| Compound | System | Functional | Remark | Result |
|---|---|---|---|---|
| Si-F hydrolysis of SiH(SiH3)2-F by H2O (halogen-etched Si cluster model, aqueous) | associative pathway in pure water, 3 extra explicit H2O | r2SCAN-D4/SMD//B3LYP-D4 | this method missed its lab check | Gibbs energy barrier at 25 °C (largest rise from the reactants or any minimum reached first) 57.3 kJ/mol; log10 of the Eyring rate per bond in s⁻¹ (25 °C, in pure water) 2.8 |
| H3O⁺-assisted Ge–O cleavage by aqueous HF in Ge(OH)3-OSi(OH)3 (a cluster model of oxidized SiGe) | associative mechanism, not the lowest pathway located, 3 additional explicit waters, preformed etchant complex at 1 mol/L | ωB97M-V/C-PCM//B3LYP-D4 | this method missed its lab check | Gibbs energy barrier at 25 °C (largest rise from the reactants or any minimum reached first) 39.3 kJ/mol |
| the aqueous cleavage of the Sc-N bond of Sc(OH)2(H2O)-NHSc(OH)2(H2O) (a cluster model of ScN) by OH⁻ | 3 further explicit waters, etchant at 1 mol/L, hydrolysis | LC-ωPBE-D3(BJ)/SMD//B3LYP-D4 | this method missed its lab check; the metal has fewer neighbors than in many solids, so may react far more easily than its film; the metal may hold too few waters; ωB97M-V's barriers on metals are below measured ones; forms with a further bridge, which can be much lower, were left out | Gibbs energy barrier at 25 °C (largest rise from the reactants or any minimum reached first) 39.9 kJ/mol; log10 of the Eyring rate per bond in s⁻¹ (25 °C, 1 mol/L of etchant) 5.8 |
| the aqueous cleavage of the Si-O bond of Si(OH)3-OSi(OH)3 (a cluster model of SiO2) by OH⁻ | 2 further explicit waters, etchant at 1 mol/L, associative path | PBE0-D3(BJ)/SMD//B3LYP-D4 | this method missed its lab check | Gibbs energy barrier at 25 °C (largest rise from the reactants or any minimum reached first) 48.2 kJ/mol; log10 of the Eyring rate per bond in s⁻¹ (25 °C, 1 mol/L of etchant) 4.4 |
| oxidation of the Si–Ge bond in the SiGe cluster model Si(OH)3-GeH3 by H2O2 in aqueous solution | 3 more waters included explicitly, 1 mol dm⁻³ etchant, oxidation proceeds stepwise | ωB97M-V/SMD//B3LYP-D4 | this method missed its lab check; ωB97M-V's barriers for Ge and SiGe are far above those from measured etch rates | Gibbs energy barrier at 25 °C (largest rise from the reactants or any minimum reached first) 95.9 kJ/mol; log10 of the Eyring rate per bond in s⁻¹ (25 °C, 1 mol/L of etchant) -4.0; log10 of the second-order Eyring rate constant per bond in L mol⁻¹ s⁻¹ (25 °C, dilute limit) -4.0 |
| oxidation of the Ge–Si linkage in the SiGe model compound GeH(SiH3)(OH)–SiH3 with AcOOH in H2O | with 3 extra explicit solvent waters and 1 molar etchant, an alternative (concerted oxidation) to the lowest-lying pathway found | ωB97M-V/SMD//B3LYP-D4 | this method missed its lab check; ωB97M-V's barriers for Ge and SiGe are far above those from measured etch rates | Gibbs energy barrier at 25 °C (largest rise from the reactants or any minimum reached first) 79.2 kJ/mol |
| Si–N bond cleavage by aqueous HF2⁻ in the silicon nitride cluster model Si(NHSiH3)(NH2)2-NHSiH3 | 3 additional explicit H₂O, etchant at 1 mol L⁻¹, alternative pathway (associative) rather than the lowest found | PBE0-D3(BJ)/SMD//B3LYP-D4 | this method missed its lab check; ωB97M-V's Si-N barriers are far below those from measured etch rates | Gibbs energy barrier at 25 °C (largest rise from the reactants or any minimum reached first) 67.2 kJ/mol |
| nucleophilic cleavage of the Ge–H bond in GeH(GeH3)2–H (a cluster model for Ge) by the F⁻ anion in aqueous media | 3 extra explicit H2O, [etchant] = 1 M, direct route, no adduct | r2SCAN-D4/SMD//B3LYP-D4 | this method missed its lab check; ωB97M-V's barriers for Ge and SiGe are far above those from measured etch rates | Gibbs energy barrier at 25 °C (largest rise from the reactants or any minimum reached first) 156.0 kJ/mol; log10 of the Eyring rate per bond in s⁻¹ (25 °C, 1 mol/L of etchant) -14.5 |
| breaking of the Si-O bond of Si(OH)3-OH with HF as the aqueous etchant | 1 further explicit water, etchant at 1 mol/L, an alternative to the lowest path found, associative path | PBE0-D3(BJ)/SMD//B3LYP-D4 | this method missed its lab check | Gibbs energy barrier at 25 °C (largest rise from the reactants or any minimum reached first) 82.3 kJ/mol |
| the aqueous cleavage of the Si-N bond of Si(NH2)3-NH2 (a cluster model of silicon nitride) by NH2OH (by its O) | 3 further explicit waters, etchant at 1 mol/L, associative path | PBE0-D3(BJ)/SMD//B3LYP-D4 | this method missed its lab check; ωB97M-V's Si-N barriers are far below those from measured etch rates | Gibbs energy barrier at 25 °C (largest rise from the reactants or any minimum reached first) 60.3 kJ/mol; log10 of the Eyring rate per bond in s⁻¹ (25 °C, 1 mol/L of etchant) 2.2 |
| aqueous cleavage of the Si-O bond of Si(OH)-O at a corner of the prism Si6O9, on the edge between its two triangles, whose other corners bear H (a cluster model of SiO2) by HF with H3O⁺ | 3 more waters included explicitly, 1 mol dm⁻³ etchant with its components already associated, proceeds associatively | PBE0-D3(BJ)/SMD//B3LYP-D4 | this method missed its lab check | Gibbs energy barrier at 25 °C (largest rise from the reactants or any minimum reached first) 71.4 kJ/mol; log10 of the Eyring rate per bond in s⁻¹ (25 °C, 1 mol/L of preassociated etchant) 0.3 |
| aqueous cleavage of the Si-Br bond of Si(SiH3)3-Br (a cluster model of silicon after a halogen's etch) by water (helped by F⁻) | 3 additional explicit water molecules, 1 M etchant, associative mechanism | PBE0-D3(BJ)/SMD//B3LYP-D4 | this method missed its lab check; rough, as its top isn't a saddle | Gibbs energy barrier at 25 °C (largest rise from the reactants or any minimum reached first) 32.9 kJ/mol; log10 of the Eyring rate per bond in s⁻¹ (25 °C, 1 mol/L of etchant) 7.0 |